Simulation summary

Calculations on silicon carbide (SiC) in P6₃mc, hexagonal (4H, equibiaxial tensile strain in the (0001) plane, out-of-plane stress relaxed) with DFT (r2SCAN) yield an average in-plane true stress at 12% biaxial strain of 43.4 GPa, an average in-plane true stress at 14% biaxial strain of 45.9 GPa, an average in-plane true stress at 16% biaxial strain of 47.6 GPa, an average in-plane true stress at 18% biaxial strain of 48.5 GPa, an average in-plane true stress at 20% biaxial strain of 48.7 GPa and an average in-plane true stress at 22% biaxial strain of 48.5 GPa. Calculations on cobalt disilicide (CoSi₂) in Fm-3m, cubic (cubic fluorite phase, isotropic in-plane tensile strain in (110), stress-free along the normal) with DFT (PBEsol) (remark: past the first instability in r2SCAN) yield an average in-plane true stress at 6% biaxial strain of 10.6 GPa, an average in-plane true stress at 8% biaxial strain of 12.5 GPa, an average in-plane true stress at 10% biaxial strain of 16.0 GPa, an average in-plane true stress at 12% biaxial strain of 18.5 GPa, an average in-plane true stress at 12.5% biaxial strain of 18.5 GPa and an average in-plane true stress at 13% biaxial strain of 17.4 GPa. Calculations on SiO2 in P3121 (α-quartz structure, in biaxial tension in (0001), equal strains in the plane, free along its normal) with RPBE (remark: past the peak, where the crystal may have given way; past the first instability in r2SCAN) yield an average in-plane true stress at 35% biaxial strain of 42.4 GPa. With DFT (r2SCAN), we obtain for aluminum nitride (AlN) in P6₃mc, hexagonal (wurtzite phase, (0001) biaxial tension, equal in-plane strains, zero stress normal to the plane) an average in-plane true stress at 0.8% biaxial strain of 3.82 GPa, an average in-plane true stress at 2% biaxial strain of 9.07 GPa, an average in-plane true stress at 4% biaxial strain of 16.6 GPa, an average in-plane true stress at 5% biaxial strain of 19.7 GPa, an average in-plane true stress at 6% biaxial strain of 22.6 GPa and an average in-plane true stress at 7% biaxial strain of 24.7 GPa. With DFT (r2SCAN), we obtain for tantalum mononitride (TaN) in P-6m2, hexagonal (WC prototype, isotropic in-plane tensile strain in (10-10), out-of-plane dimension relaxed) an average in-plane true stress at 12% biaxial strain of 56.3 GPa, an average in-plane true stress at 14% biaxial strain of 58.2 GPa, an average in-plane true stress at 16% biaxial strain of 58.2 GPa, an average in-plane true stress at 17% biaxial strain of 58.0 GPa and an average in-plane true stress at 18% biaxial strain of 52.9 GPa. With DFT (r2SCAN), we obtain for HfO2 in P21/c (baddeleyite structure, axes a < b < c, β = 100°, in biaxial tension in (100), equal strains in the plane, free along its normal) an average in-plane true stress at 0.8% biaxial strain of 3.42 GPa, an average in-plane true stress at 2% biaxial strain of 8.22 GPa, an average in-plane true stress at 3% biaxial strain of 11.7 GPa, an average in-plane true stress at 4% biaxial strain of 14.5 GPa, an average in-plane true stress at 4.8% biaxial strain of 15.7 GPa and an average in-plane true stress at 5% biaxial strain of 15.7 GPa. Calculations on GaN in P63mc (wurtzite structure, in biaxial tension in (11-20), equal strains in the plane, free along its normal) with RPBE (remark: past the first instability in r2SCAN) yield an average in-plane true stress at 14% biaxial strain of 27.1 GPa, an average in-plane true stress at 16% biaxial strain of 26.9 GPa and an average in-plane true stress at 18% biaxial strain of 25.6 GPa. With RPBE, we obtain for tungsten disilicide (WSi₂) in I4/mmm, tetragonal (C11b structure, equibiaxial tension in the (001) plane, out-of-plane stress relaxed) an average in-plane true stress at 0.8% biaxial strain of 3.79 GPa, an average in-plane true stress at 2% biaxial strain of 9.02 GPa, an average in-plane true stress at 4% biaxial strain of 16.5 GPa, an average in-plane true stress at 6% biaxial strain of 22.5 GPa, an average in-plane true stress at 8% biaxial strain of 27.2 GPa and an average in-plane true stress at 10% biaxial strain of 30.7 GPa. With DFT (r2SCAN), we obtain for Ga2O3 in C2/m (β-gallia-type structure, axes b < c < a, β = 104°, in biaxial tension in (100), equal strains in the plane, free along its normal) an average in-plane true stress at 0.8% biaxial strain of 2.02 GPa, an average in-plane true stress at 2% biaxial strain of 4.89 GPa, an average in-plane true stress at 4% biaxial strain of 9.21 GPa and an average in-plane true stress at 6% biaxial strain of 12.9 GPa. Calculations on InP in F-43m (in biaxial tension in (111), equal strains in the plane, free along its normal) with RPBE yield an average in-plane true stress at 12% biaxial strain of 8.42 GPa, an average in-plane true stress at 14% biaxial strain of 8.87 GPa, an average in-plane true stress at 16% biaxial strain of 9.14 GPa, an average in-plane true stress at 18% biaxial strain of 9.27 GPa, an average in-plane true stress at 20% biaxial strain of 9.26 GPa and an average in-plane true stress at 22% biaxial strain of 9.16 GPa. Calculations on TiSi2 in Fddd (C54 structure, axes b < a < c, in biaxial tension in (001), equal strains in the plane, free along its normal) with RPBE yield an average in-plane true stress at 12% biaxial strain of 18.0 GPa, an average in-plane true stress at 14% biaxial strain of 18.8 GPa, an average in-plane true stress at 16% biaxial strain of 19.1 GPa, an average in-plane true stress at 18% biaxial strain of 19.2 GPa, an average in-plane true stress at 20% biaxial strain of 19.0 GPa and an average in-plane true stress at 22% biaxial strain of 18.7 GPa. Calculations on MoSi2 in I4/mmm (C11b structure, in biaxial tension in (001), equal strains in the plane, free along its normal) with RPBE yield an average in-plane true stress at 12% biaxial strain of 30.4 GPa, an average in-plane true stress at 14% biaxial strain of 31.3 GPa, an average in-plane true stress at 16% biaxial strain of 31.2 GPa and an average in-plane true stress at 18% biaxial strain of 30.5 GPa. Calculations on iridium (Ir) in Fm-3m, cubic (isotropic in-plane tensile strain, (110) orientation, out-of-plane lattice spacing optimized) with DFT (r2SCAN) (remark: past the first instability in r2SCAN) yield an average in-plane true stress at 8% biaxial strain of 42.7 GPa, an average in-plane true stress at 10% biaxial strain of 47.3 GPa, an average in-plane true stress at 12% biaxial strain of 50.1 GPa, an average in-plane true stress at 14% biaxial strain of 51.0 GPa, an average in-plane true stress at 16% biaxial strain of 50.1 GPa and an average in-plane true stress at 18% biaxial strain of 48.1 GPa. Calculations on NiAl in Pm-3m (in biaxial tension in (111), equal strains in the plane, free along its normal) with DFT (PBEsol) (remark: past the first instability in r2SCAN) yield an average in-plane true stress at 10% biaxial strain of 24.7 GPa, an average in-plane true stress at 12% biaxial strain of 26.9 GPa, an average in-plane true stress at 14% biaxial strain of 28.4 GPa, an average in-plane true stress at 16% biaxial strain of 29.3 GPa, an average in-plane true stress at 18% biaxial strain of 29.8 GPa and an average in-plane true stress at 20% biaxial strain of 29.7 GPa. Calculations on ruthenium aluminide (RuAl) in Pm-3m, cubic (isotropic in-plane tensile strain, (111) orientation, out-of-plane lattice spacing optimized) with RPBE (remark: past the first instability in r2SCAN) yield an average in-plane true stress at 10% biaxial strain of 26.4 GPa, an average in-plane true stress at 12% biaxial strain of 28.8 GPa, an average in-plane true stress at 14% biaxial strain of 30.4 GPa, an average in-plane true stress at 16% biaxial strain of 31.4 GPa, an average in-plane true stress at 18% biaxial strain of 31.8 GPa and an average in-plane true stress at 20% biaxial strain of 31.8 GPa. With DFT (r2SCAN), we obtain for gallium(III) arsenide (GaAs) in F-43m, cubic (isotropic in-plane tensile strain, (110) orientation, out-of-plane lattice spacing optimized) an average in-plane true stress at 0.8% biaxial strain of 1.27 GPa, an average in-plane true stress at 2% biaxial strain of 3.05 GPa, an average in-plane true stress at 4% biaxial strain of 5.68 GPa, an average in-plane true stress at 6% biaxial strain of 7.86 GPa, an average in-plane true stress at 8% biaxial strain of 9.60 GPa and an average in-plane true stress at 10% biaxial strain of 10.9 GPa. With RPBE, we obtain for nickel monosilicide (NiSi) in Pnma, orthorhombic (structure type MnP, b < a < c, biaxial tension with ε_xx = ε_yy and σ_zz = 0, z ⊥ (010)) (remark: not well converged with the k-mesh, so an early peak may not be real) an average in-plane true stress at 0.8% biaxial strain of 0.90 GPa, an average in-plane true stress at 1.4% biaxial strain of 1.59 GPa, an average in-plane true stress at 1.7% biaxial strain of 1.86 GPa, an average in-plane true stress at 2% biaxial strain of 1.85 GPa, an average in-plane true stress at 2.5% biaxial strain of 1.65 GPa and an average in-plane true stress at 3% biaxial strain of 1.75 GPa.